1. zinc-blende Si0.5Ge0.5, point defect V_Si, an ordered alloy, charge -1, spin 3/2, about Td symmetry, nucleus: Si with 4 Ge at 2.40 to 2.41 Å, 6.17 Å from the atom with the most spin, mean of 12 alike: PBEsol on HSE06 geometries (remark: the isotropic part lacks core polarization) ²⁹Si a_iso -3.73 MHz, silicon-29 dipolar hyperfine coupling constant (A∥ − A_iso)/2 -0.69 MHz
2. monoclinic gallium sesquioxide, point defect Ba_Ga, 4i site, CN = 4 (O), mean d = 1.85 Å: DFT-r2SCAN (remark: this charge state isn't settled) QTAIM charge of the Ba atom with the defect in the +3 charge state 1.60 e
3. Si3N4 (amorphous, surface F: 4.3 nm⁻², surface NH: 4.3 nm⁻²), etch step (*N)SiF3 + COF2(g) → *N(COF) + SiF4(g) (COF2 breaking the last Si-N back bond; once the site has reacted with 2 HF), reaction site: Si, initial bonds to F: 1.57, 1.58 and 1.58 Å, to N: 1.67 Å, bond broken: 1.67 Å, cell area: 1.16 nm²: HSE06-D3(BJ)//r2SCAN+rVV10 (remark: not checked against measurements; its edge-sharing tetrahedra may be unusually reactive; one patch of a glass that a learned potential made; one site of one small amorphous model; the surface is metastable, as it has a lower form) ΔE_rxn with reactants and products at infinite separation -0.78 eV, final-state energy relative to the separated reactants (products still adsorbed) -1.19 eV, energy required to desorb the volatile reaction product 0.41 eV
4. In2O3 (amorphous), O atom (bonded to 4 In; 3.12 Å from the defect) at an O vacancy holding two H (charge 0; as two H on metals; the missing O was bonded to 4 In; nearest metals In at 2.1 Å, In at 2.4 Å, In at 2.7 Å, In at 2.8 Å and In at 3.5 Å): DFT-r2SCAN (remark: such values missed their lab check; a learned potential made the glass; includes a lasting rearrangement of the glass) ¹⁷O C_Q 2.00 MHz, ηQ 0.87